CH$_3$NH$_2$(a) → CH$_3$(a) + NH$_2$(a) on the ruthenium (10-11) surface by harmonic transition-state theory on RPBE//rev-vdW-DF2 -> log10 of the forward rate constant in s⁻¹ (200 °C) -5.5, log10 of the forward rate constant in s⁻¹ (300 °C) -2.3, log10 of the forward rate constant in s⁻¹ (400 °C) 0.0, log10 of the backward rate constant in s⁻¹ (300 °C, per site at unit coverages) -7.1, log10 of the reaction probability per collision from the gas (300 °C) -12.9
formation of NH$_2$* and HCl* from NH$_3$* and Cl* on Al-terminated γ-TiAl(110) by harmonic transition-state theory on RPBE//rev-vdW-DF2 (remark: a lower minimum lies just before the saddle) -> log10 of the forward rate constant in s⁻¹ (200 °C, per site at unit coverages) -1.8, log10 of the forward rate constant in s⁻¹ (300 °C, per site at unit coverages) 0.6, log10 of the forward rate constant in s⁻¹ (400 °C, per site at unit coverages) 2.3